Relaxed structures from a DFT study of interstitial Na at the C core of the 30° Shockley partial in SiC (F-43m)

They can include metastable forms and reference structures, such as a clean host or a free molecule. Learned potentials proposed many of the starting structures, and made any amorphous part.

The defect in the dipole's cell (C288NaSi288, charge +1), relaxed in r2SCAN:
577
Lattice="16.4965 -15.1155 0.7512 15.6266 15.1155 -0.6638 0 0 12.3218" pbc="T T T"
C 9.607 7.231 -0.271
Si 20.341 5.345 -0.168
C 20.321 7.226 -0.174
Si 11.405 7.855 -0.188
Si 22.091 7.856 -0.229
C 11.422 9.748 -0.168
C 16.856 2.197 -0.053
Si 13.283 2.829 -0.088
Si 18.62 2.831 -0.079
C 13.225 4.712 -0.14
C 18.573 4.714 -0.124
Si 15.007 5.339 -0.121
C 14.987 7.224 -0.132
Si 16.766 7.85 -0.129
C 16.77 9.736 -0.105
Si 13.218 10.371 -0.108
Si 18.544 10.359 -0.124
C 18.565 12.246 -0.073
Si 16.941 0.312 0.033
C 13.266 12.262 -0.039
Si 15.063 12.898 -0.021
Si 11.709 0.304 0.07
C 13.502 -2.836 0.17
Si 20.633 -2.187 0.18
C 10.023 -0.371 0.191
C 22.519 -5.333 0.318
C 24.321 -2.76 0.333
Si 10.006 -2.265 0.25
Si 8.256 -4.83 0.374
Si 24.314 -4.68 0.388
C 8.288 -3.006 0.39
C 6.463 -5.391 0.452
Si 4.697 -2.24 0.551
Si 26.147 -2.173 0.652
C 4.727 -0.342 0.666
Si 3.037 0.321 0.743
C 31.68 -0.322 0.84
Si 29.924 0.318 0.894
C 3.235 2.211 0.911
C 26.302 -0.285 0.953
Si 5.052 2.83 0.977
Si 26.522 2.894 1.135
C 5.096 4.718 1.058
C 26.544 4.766 1.167
Si 6.901 5.326 1.192
Si 8.707 7.876 1.242
C 7.374 -0.505 1.273
C 8.788 2.142 1.323
C 24.751 2.348 1.256
C 10.525 4.702 1.331
Si 22.995 5.385 1.286
C 22.983 7.254 1.294
Si 10.571 2.813 1.39
Si 21.273 2.845 1.401
C 15.905 4.711 1.427
C 21.236 4.728 1.364
Si 12.316 5.336 1.383
Si 17.679 5.339 1.416
C 12.303 7.225 1.365
C 17.657 7.223 1.406
Si 19.432 7.848 1.378
Si 14.092 7.852 1.405
C 14.104 9.741 1.431
C 19.429 9.73 1.397
Si 15.888 10.368 1.446
C 23.087 -0.31 1.491
C 14.186 2.195 1.476
C 19.517 2.205 1.466
Si 15.957 2.827 1.475
C 15.929 12.259 1.506
Si 17.711 12.893 1.493
C 12.548 -0.327 1.639
C 17.848 -0.317 1.586
Si 9.007 0.27 1.614
Si 14.298 0.311 1.593
Si 19.603 0.32 1.552
Si 24.727 0.529 1.591
C 14.4 -12.902 1.691
Si 16.181 -12.271 1.67
C 16.229 -10.381 1.73
Si 18.014 -9.752 1.741
Si 16.221 -4.719 1.74
C 16.175 -2.834 1.691
Si 12.622 -2.213 1.716
Si 17.945 -2.202 1.686
Si 12.689 -9.738 1.778
C 12.69 -7.856 1.797
C 18.03 -7.863 1.765
Si 14.465 -7.232 1.766
Si 19.817 -7.236 1.8
C 14.446 -5.347 1.755
C 19.81 -5.346 1.782
Si 10.894 -4.742 1.822
Si 21.597 -4.711 1.83
C 10.866 -2.859 1.794
C 21.557 -2.822 1.765
Si 23.334 -2.158 1.785
C 23.414 -7.884 1.92
Si 9.137 -7.255 1.898
C 9.129 -5.387 1.913
Si 7.358 -2.309 1.858
C 25.219 -5.33 1.965
Si 5.574 -4.769 2.008
C 5.589 -2.895 2.036
Si 27.024 -4.726 2.111
Si 5.793 0.277 2.118
C 27.064 -2.834 2.187
Si 28.88 -2.216 2.26
C 2.182 -0.326 2.271
Si 0.433 0.316 2.323
C 29.026 -0.322 2.412
Si 27.293 0.324 2.502
C 5.987 2.155 2.502
C 27.377 2.225 2.645
Si 25.661 5.382 2.731
Si 7.814 2.751 2.782
Si 23.89 2.946 2.825
C 7.812 4.665 2.767
C 23.877 4.799 2.814
Si 9.607 5.323 2.843
C 9.607 7.228 2.809
C 22.164 2.224 2.941
C 13.22 4.707 2.94
Si 20.343 5.347 2.912
C 14.986 7.223 2.948
C 20.323 7.229 2.906
Si 11.403 7.855 2.892
Si 22.094 7.862 2.85
C 11.418 9.75 2.913
Si 22.224 0.332 3.042
C 11.486 2.182 2.971
C 16.859 2.198 3.026
Si 13.272 2.82 2.994
Si 18.622 2.831 3.001
C 18.575 4.715 2.955
Si 15.004 5.336 2.96
Si 16.768 7.85 2.951
C 16.775 9.74 2.974
Si 13.213 10.371 2.973
Si 18.554 10.364 2.954
C 13.255 12.263 3.044
C 18.595 12.258 3.003
C 15.201 -0.321 3.136
C 20.487 -0.31 3.12
Si 11.598 0.303 3.144
Si 16.953 0.312 3.114
Si 15.049 12.897 3.06
C 17.056 -12.904 3.199
Si 18.849 -12.272 3.21
Si 15.279 -2.206 3.222
C 9.799 -0.347 3.234
Si 13.526 -12.265 3.251
C 13.566 -10.375 3.303
C 18.903 -10.382 3.282
Si 20.697 -9.758 3.337
Si 15.344 -9.748 3.28
C 15.353 -7.86 3.302
Si 17.134 -7.233 3.302
C 11.789 -5.361 3.345
C 17.12 -5.346 3.289
Si 13.557 -4.726 3.298
Si 18.901 -4.718 3.305
C 13.518 -2.842 3.253
C 18.855 -2.831 3.251
Si 9.951 -2.226 3.322
Si 20.63 -2.194 3.266
C 10.034 -7.87 3.41
C 20.719 -7.863 3.355
Si 11.804 -7.24 3.351
Si 22.514 -7.235 3.431
C 22.521 -5.328 3.398
C 24.33 -2.75 3.41
C 6.456 -5.377 3.531
Si 8.22 -4.746 3.453
Si 24.317 -4.676 3.467
C 8.185 -2.824 3.454
Si 4.758 -2.247 3.617
Si 26.177 -2.185 3.73
C 4.938 -0.352 3.699
Si 3.133 0.305 3.798
C 31.645 -0.323 3.923
C 26.419 -0.318 4.045
Si 29.898 0.318 3.983
Si 24.773 0.527 3.957
C 3.257 2.199 3.984
Si 5.065 2.816 4.041
C 5.101 4.711 4.129
Si 26.536 2.901 4.221
C 24.781 2.342 4.342
C 26.55 4.77 4.251
Si 6.903 5.324 4.265
Si 8.707 7.875 4.321
C 8.751 2.127 4.416
C 10.517 4.692 4.413
C 21.234 4.729 4.444
Si 22.992 5.388 4.372
C 12.301 7.221 4.445
C 22.982 7.255 4.374
C 19.513 2.205 4.546
Si 10.555 2.799 4.473
Si 21.269 2.846 4.484
C 15.904 4.71 4.507
Si 12.312 5.331 4.463
Si 17.679 5.338 4.496
C 17.656 7.222 4.487
Si 14.09 7.849 4.484
Si 19.43 7.845 4.458
C 14.103 9.739 4.509
C 19.426 9.727 4.48
Si 15.888 10.367 4.523
C 23.197 -0.273 4.597
Si 14.292 0.309 4.65
Si 19.592 0.32 4.643
C 14.185 2.194 4.553
Si 15.957 2.825 4.554
C 15.928 12.257 4.579
Si 17.709 12.893 4.56
Si 16.174 -12.268 4.75
C 12.539 -0.329 4.674
C 17.841 -0.318 4.672
C 14.391 -12.901 4.772
C 16.226 -10.379 4.811
Si 18.011 -9.748 4.821
C 18.03 -7.859 4.845
Si 14.466 -7.231 4.849
C 14.447 -5.347 4.84
Si 16.221 -4.719 4.824
C 10.861 -2.862 4.84
C 16.174 -2.834 4.776
C 21.574 -2.809 4.845
Si 12.617 -2.215 4.779
Si 17.943 -2.202 4.77
Si 8.93 0.264 4.819
Si 12.693 -9.735 4.862
C 12.692 -7.855 4.882
Si 19.818 -7.231 4.881
C 19.814 -5.34 4.862
Si 10.893 -4.744 4.885
Si 21.603 -4.703 4.91
Si 23.363 -2.14 4.873
C 23.414 -7.885 4.998
Si 9.137 -7.257 4.956
C 9.129 -5.39 4.952
C 25.217 -5.33 5.045
Si 5.57 -4.776 5.095
C 5.575 -2.905 5.14
Si 7.334 -2.302 5.085
Si 27.022 -4.726 5.197
C 27.059 -2.834 5.281
Si 28.873 -2.21 5.349
C 2.179 -0.325 5.304
Si 5.714 0.292 5.329
Si 0.432 0.317 5.374
C 29.003 -0.316 5.517
Si 27.247 0.336 5.603
C 5.952 2.177 5.597
C 7.334 -0.492 5.668
C 27.377 2.23 5.732
C 7.805 4.675 5.847
Si 25.656 5.386 5.812
Si 7.793 2.768 5.862
Si 23.896 2.906 5.894
C 23.88 4.779 5.89
Si 9.605 5.326 5.922
C 9.607 7.23 5.889
Si 22.09 7.854 5.93
C 11.501 2.185 6.047
C 22.161 2.226 6.016
C 13.223 4.71 6.02
C 18.572 4.714 6.037
Si 15.005 5.337 6.04
Si 20.341 5.344 5.993
C 14.985 7.223 6.028
C 20.321 7.224 5.987
Si 16.765 7.848 6.031
Si 11.404 7.855 5.972
C 11.422 9.748 5.992
Si 18.541 10.356 6.033
Si 22.259 0.343 6.104
C 16.855 2.197 6.108
Si 13.278 2.827 6.071
Si 18.619 2.83 6.082
C 16.767 9.735 6.054
Si 13.217 10.37 6.052
C 18.558 12.243 6.081
C 13.265 12.261 6.122
Si 15.061 12.897 6.14
C 15.177 -0.32 6.216
C 20.504 -0.304 6.184
Si 11.678 0.302 6.204
Si 16.94 0.311 6.195
C 17.057 -12.904 6.272
Si 13.525 -12.266 6.336
Si 18.851 -12.271 6.28
C 13.502 -2.836 6.333
C 18.858 -2.83 6.33
Si 15.269 -2.205 6.302
Si 20.634 -2.187 6.342
C 9.981 -0.367 6.268
C 13.567 -10.376 6.385
C 18.904 -10.382 6.356
Si 20.697 -9.759 6.41
Si 15.344 -9.749 6.362
C 15.355 -7.861 6.384
C 20.72 -7.865 6.433
Si 11.798 -7.233 6.433
Si 17.135 -7.233 6.383
C 11.776 -5.35 6.427
C 17.122 -5.346 6.371
Si 13.549 -4.721 6.379
Si 18.903 -4.716 6.386
Si 9.995 -2.259 6.389
C 10.023 -7.853 6.492
Si 22.514 -7.238 6.51
C 22.519 -5.332 6.48
Si 8.254 -4.83 6.519
Si 24.314 -4.68 6.549
C 8.279 -3.006 6.497
C 24.321 -2.76 6.495
C 6.461 -5.394 6.61
Si 4.688 -2.249 6.687
C 4.689 -0.347 6.75
Si 26.148 -2.173 6.813
Si 3.01 0.322 6.879
C 31.678 -0.322 7.001
C 26.302 -0.286 7.115
Si 29.923 0.318 7.055
C 3.231 2.211 7.068
Si 5.046 2.843 7.117
C 5.094 4.723 7.214
Si 26.523 2.894 7.297
C 26.544 4.766 7.33
Si 6.901 5.325 7.348
C 7.347 -0.497 7.366
C 24.751 2.348 7.417
Si 22.994 5.386 7.447
Si 8.708 7.875 7.402
C 8.788 2.154 7.471
Si 10.575 2.818 7.546
C 10.526 4.705 7.491
C 21.236 4.729 7.525
Si 12.317 5.337 7.543
C 12.304 7.226 7.526
C 22.982 7.257 7.455
Si 19.43 7.846 7.537
C 14.183 2.196 7.636
C 19.516 2.205 7.627
Si 15.955 2.826 7.635
Si 21.272 2.845 7.562
C 15.904 4.711 7.588
Si 17.678 5.338 7.577
C 17.656 7.222 7.567
Si 14.092 7.852 7.566
C 14.104 9.742 7.592
C 19.425 9.728 7.556
Si 15.889 10.368 7.606
C 17.846 -0.318 7.747
C 23.088 -0.31 7.652
Si 9.02 0.29 7.688
Si 14.285 0.311 7.748
Si 19.602 0.32 7.713
C 15.931 12.259 7.667
Si 17.713 12.892 7.652
Si 16.18 -12.271 7.831
Si 17.944 -2.202 7.848
C 12.526 -0.323 7.786
Si 24.727 0.529 7.753
C 14.4 -12.902 7.852
C 16.229 -10.381 7.891
Si 18.014 -9.752 7.902
Si 12.689 -9.737 7.94
C 18.031 -7.863 7.926
Si 14.465 -7.231 7.928
C 14.446 -5.347 7.917
C 19.81 -5.346 7.943
Si 16.221 -4.719 7.902
C 10.851 -2.847 7.948
C 16.173 -2.834 7.853
C 21.557 -2.822 7.926
Si 7.344 -2.35 7.944
Si 12.612 -2.209 7.872
Si 23.334 -2.158 7.947
C 12.69 -7.855 7.96
Si 19.817 -7.235 7.961
Si 10.887 -4.735 7.98
Si 21.597 -4.711 7.991
C 23.414 -7.885 8.081
Si 9.135 -7.249 8.058
C 9.122 -5.375 8.07
C 25.219 -5.33 8.125
Si 5.567 -4.774 8.163
C 5.577 -2.896 8.182
Si 5.667 0.321 8.158
Si 27.025 -4.726 8.272
C 27.064 -2.834 8.348
Si 28.881 -2.216 8.422
C 2.187 -0.326 8.429
Si 0.434 0.315 8.484
C 29.028 -0.322 8.575
Si 27.295 0.324 8.664
C 5.976 2.16 8.65
C 27.378 2.225 8.806
Si 7.819 2.756 8.931
C 7.812 4.664 8.929
Si 25.66 5.385 8.892
Si 23.89 2.947 8.986
C 23.876 4.801 8.975
Si 9.61 5.325 9.003
C 9.607 7.229 8.97
Si 22.093 7.865 9.011
C 11.487 2.189 9.13
C 22.164 2.225 9.102
C 13.221 4.709 9.101
C 18.574 4.716 9.116
Si 15.005 5.337 9.121
Si 20.343 5.348 9.073
C 14.987 7.225 9.109
C 20.323 7.231 9.067
Si 11.404 7.856 9.053
Si 16.768 7.851 9.112
C 16.776 9.741 9.135
C 11.419 9.751 9.074
Si 13.214 10.372 9.134
Si 18.554 10.363 9.115
Si 22.224 0.332 9.203
C 16.858 2.198 9.187
Si 13.274 2.824 9.154
Si 18.621 2.831 9.161
C 13.258 12.264 9.206
C 18.599 12.259 9.164
Si 15.053 12.897 9.222
C 15.193 -0.32 9.293
C 20.487 -0.31 9.281
Si 11.598 0.31 9.3
Si 16.949 0.312 9.273
C 17.057 -12.904 9.36
Si 13.527 -12.265 9.412
Si 18.849 -12.272 9.37
C 18.903 -10.383 9.443
Si 15.344 -9.748 9.441
C 13.51 -2.839 9.411
C 18.854 -2.832 9.412
Si 15.274 -2.205 9.381
Si 20.63 -2.193 9.427
C 9.795 -0.325 9.405
C 13.566 -10.375 9.464
Si 20.697 -9.757 9.498
C 15.354 -7.86 9.464
C 20.72 -7.864 9.516
Si 11.802 -7.235 9.512
Si 17.134 -7.233 9.463
C 11.784 -5.355 9.505
C 17.12 -5.346 9.45
Si 13.553 -4.723 9.458
Si 18.902 -4.718 9.466
Si 9.949 -2.216 9.484
C 10.031 -7.864 9.571
Si 22.515 -7.236 9.593
C 22.521 -5.329 9.56
Si 8.213 -4.736 9.612
Si 24.317 -4.677 9.628
C 8.164 -2.798 9.609
C 24.33 -2.75 9.571
Na 7.377 -0.371 9.63
C 6.451 -5.37 9.692
Si 4.759 -2.248 9.777
C 4.948 -0.339 9.849
Si 26.178 -2.185 9.891
Si 3.134 0.306 9.964
C 31.653 -0.323 10.088
Si 29.903 0.318 10.146
Si 24.774 0.528 10.118
C 3.257 2.198 10.145
C 26.419 -0.318 10.206
Si 5.062 2.816 10.205
C 5.102 4.71 10.29
Si 26.537 2.902 10.382
C 26.55 4.771 10.411
Si 6.903 5.322 10.429
C 24.781 2.343 10.503
Si 22.992 5.39 10.533
C 22.981 7.259 10.534
Si 8.707 7.875 10.483
C 8.765 2.135 10.595
Si 10.57 2.813 10.636
Si 21.269 2.846 10.645
C 10.521 4.699 10.575
C 21.234 4.73 10.605
Si 12.316 5.335 10.625
C 12.303 7.224 10.606
C 17.657 7.223 10.648
Si 19.43 7.846 10.62
Si 14.093 7.851 10.646
C 19.425 9.728 10.642
C 14.186 2.196 10.714
C 19.513 2.206 10.707
Si 15.958 2.826 10.715
C 15.905 4.711 10.668
Si 17.679 5.339 10.657
C 14.105 9.741 10.671
Si 15.89 10.368 10.685
C 15.934 12.259 10.741
Si 17.717 12.894 10.726
C 12.536 -0.326 10.838
C 17.839 -0.318 10.831
C 23.197 -0.273 10.758
Si 14.292 0.31 10.81
Si 19.591 0.32 10.803
C 14.393 -12.902 10.934
Si 16.176 -12.269 10.912
C 16.172 -2.834 10.935
Si 12.615 -2.212 10.94
Si 17.942 -2.202 10.929
C 16.228 -10.38 10.972
Si 12.693 -9.734 11.021
Si 18.012 -9.749 10.983
C 12.691 -7.853 11.041
C 18.031 -7.86 11.007
Si 14.465 -7.23 11.009
Si 19.819 -7.232 11.042
C 14.446 -5.346 10.999
C 19.814 -5.341 11.023
Si 10.889 -4.74 11.047
Si 16.22 -4.719 10.983
C 10.853 -2.854 11.005
C 21.574 -2.809 11.005
Si 23.363 -2.14 11.034
Si 9.135 -7.251 11.117
C 9.123 -5.378 11.115
Si 21.604 -4.703 11.071
Si 9.066 0.318 11.109
C 23.415 -7.886 11.159
C 25.218 -5.33 11.206
Si 5.567 -4.776 11.261
C 5.572 -2.9 11.313
Si 7.338 -2.34 11.32
Si 27.022 -4.726 11.358
C 27.059 -2.834 11.442
Si 28.874 -2.21 11.51
C 2.2 -0.324 11.478
Si 0.444 0.316 11.541
Si 5.703 0.311 11.571
C 29.004 -0.315 11.677
Si 27.248 0.336 11.764
C 5.956 2.186 11.764
C 7.36 -0.484 11.898
C 27.377 2.23 11.892
Si 7.798 2.772 12.043
C 7.807 4.676 12.012
C 23.88 4.779 12.05
Si 25.656 5.386 11.971
Si 23.896 2.906 12.054
Si 9.607 5.328 12.087
C 11.507 2.186 12.213
C 22.161 2.226 12.177
C 20.504 -0.304 12.344
Si 22.258 0.343 12.265
C 17.061 -12.904 12.434
Si 18.854 -12.273 12.447
C 15.179 -0.319 12.377
Si 13.526 -12.266 12.496
C 13.567 -10.376 12.545
C 18.905 -10.384 12.518
Si 15.344 -9.749 12.522
C 15.355 -7.861 12.544
Si 17.135 -7.233 12.544
C 17.122 -5.346 12.53
Si 13.549 -4.722 12.538
Si 18.903 -4.717 12.546
C 18.858 -2.83 12.49
Si 15.27 -2.205 12.462
Si 20.699 -9.763 12.575
C 10.023 -7.852 12.65
C 20.72 -7.868 12.595
Si 11.798 -7.233 12.592
C 11.777 -5.351 12.585
Si 22.514 -7.239 12.672
